MgSn5 in P-62m, (10-10) surface, 4.9 Å film by r2SCAN meta-GGA → electron work function 4.30 eV
Hg₆SeTe₅ in P2, No. 3, neutral selenium-on-tellurium antisite (site 2 of 3), periodic cell with 24 atoms by r2SCAN meta-GGA → average outward displacement of the defect's nearest neighbors -0.111 Å, largest atomic shift in the host crystal 0.142 Å
beta-Ba₂TiO₄, gallium atom occupying a titanium lattice site, 1 in every 4 substituted by r2SCAN meta-GGA → net μ_spin per cell 1 μB, max. atomic spin moment ms 0.632 μB
NaBa4Ta3O12 in Im-3m by MACE-MPA-0 (machine-learned potential) → aggregate compressional wave velocity VP 5.512 km s⁻¹, polycrystalline transverse sound velocity 3.238 km s⁻¹, Debye temperature from elastic constants 436.0 K
Ba₃ZrTa₂O₉ in P4/mmm, No. 123, neutral vacant barium site (site 1 of 2), periodic cell with 30 atoms by HSE06 hybrid DFT → DOS within ~0.4 eV of EF 0.154 states/eV per atom
L12 TaIr₃ in Pm3̄m, No. 221, palladium atom occupying an iridium lattice site, 1 in every 24 substituted by SevenNet-0 (machine-learned potential) → energy of substitution 0.25 eV
Y₂Pt₄InAl(101̄0) in P3̄m1, No. 164, film thickness 7.7 Å by GGA-PBEsol → γ_surf 1.82 J m⁻²
Co3NiAl4 in P4/mmm, neutral Al vacancy (next to 8 Co), 32-atom cell, from the pure elements by r2SCAN+rVV10 → E_f 3.90 eV
Cu2B2SSe3 in C2, Te substituting for S, 1 in 4 by DFT-LDA (remark: doubtful: it includes the strain energy of another functional's geometry) → energy of substitution 1.72 eV
Sn₆PbGeSi₄ in C222, No. 21 by PET-OMat-S (machine-learned potential) → average volume per atom 30.1 Å^3/atom
Nb₂V₂C₃(110) in C2/m, No. 12, film thickness 8.7 Å by HSE06 hybrid DFT → computed energy gap 0.00 eV
Pt₂Au, (0001) surface slab, thickness ≈ 14 Å, indexed as {111} in the underlying cubic cell by r2SCAN meta-GGA → electron work function 5.91 eV
Co₃Rh₂NiAl₆ in Immm, No. 71 by LDA (VWN) (remark: doubtful: the average over energy may be far from the value at the Fermi level itself, and can even change the other way) → DOS within ~0.4 eV of EF 0.480 states/eV per atom
HfSeH₂ in R3m, No. 160, neutral vacant hydrogen site (site 2 of 2), periodic cell with 32 atoms by r2SCAN+D3(BJ) (remark: doubtful: the moment doesn't fit the electron count, so bands are partly filled on this k-mesh) → net μ_spin per cell 0.778 μB, max. atomic spin moment ms 0.055 μB
BaGaP₂O₈ in C2/m, No. 12, selenium atom occupying a phosphorus lattice site, 1 in every 8 substituted by GGA-PBEsol (remark: doubtful: the average over energy may be far from the value at the Fermi level itself, and can even change the other way) → DOS within ~0.4 eV of EF 0.596 states/eV per atom
CdSnS₂ in P4/mmm, No. 123 by HSE06 hybrid DFT → DOS within ~0.4 eV of EF 0.112 states/eV per atom
CaAg₂S₂(101̄1) in P3̄m1, No. 164, film thickness 9.5 Å by MS2 → electron affinity (EA) 3.40 eV
Cs₂RbNbOF₅(100) in I4mm, No. 107, film thickness 9.9 Å by HSE06 hybrid DFT → computed energy gap 0.00 eV
In2PAs in R3, Se substituting for As (site 1 of 2), 1 in 8 by r2SCAN meta-GGA → length of lattice vector a 10.43 Å, cell length c 12.75 Å, average nearest-neighbor distance at the 4-coordinate dopant site 2.782 Å, ΔV_atom/V_atom 0.867 %
Ta₂Co₃Sn in P6₃/mmc, No. 194 by HSE06 hybrid DFT → computed energy gap 0.00 eV
Pb₃O₄ in Pbam, No. 55, bismuth atom occupying a lead lattice site (site 1 of 2), 1 in every 12 substituted by GGA-PBEsol → energy of substitution 0.11 eV
rock-salt ScSe in Fm-3m, I substituting for Se, 1 in 16 by r2SCAN+SOC → DOS within ~0.4 eV of EF 0.632 states/eV per atom
V2W in P-3m1 by HSE06 hybrid DFT (remark: doubtful: it includes the strain energy of another functional's geometry) → formation energy per atom -0.06 eV/atom
Cr₅Ir in P4/mmm, No. 123, neutral vacant chromium site (13-fold site), 24-atom cell, Cr-rich growth conditions by r2SCAN meta-GGA (remark: doubtful) → E_f 1.43 eV
PbSnS₂(010) in C2/m, No. 12, film thickness 4.1 Å by GGA-PBEsol → γ_surf 0.22 J m⁻²
Ga₈P₇As in Fmm2, No. 42, neutral native phosphorus interstitial, 32-atom host supercell, chemical potentials taken from the elemental phases by HSE06 hybrid DFT (remark: doubtful: it includes the strain energy of another functional's geometry) → E_f 4.16 eV
Cd₄S₃Se in Pmn2₁, No. 31 by r2SCAN meta-GGA → computed widest gap in the density of states around EF 1.483 eV, computed energy gap between occupied and unoccupied states 1.483 eV
ScTi2InC in P2/m, Zr substituting for Sc, 1 in 6 by HSE06 hybrid DFT → DOS within ~0.4 eV of EF 0.485 states/eV per atom
scheelite LiYF₄(101), film thickness 9.3 Å by BEEF-vdW (remark: doubtful: the cell's symmetry or starting geometry may have kept it from a lower structure) → ionization potential (IP) 8.32 eV
Ni2CuAl5 in R3m by MACE-MPA-0 (machine-learned potential) → average volume per atom 14.0 Å^3/atom
MgAu₅Al in P4/mmm, No. 123, copper atom occupying a gold lattice site (12-fold site), 1 in every 20 substituted by r2SCAN+SOC → energy of substitution 0.36 eV
Co₂AgCu(100) in I4/mmm, No. 139, film thickness 7.1 Å by r2SCAN meta-GGA → mean distance to the closest neighbouring atom 2.495 Å, slab thickness between the outermost nuclei 5.835 Å, shortest interatomic distance d_min 2.425 Å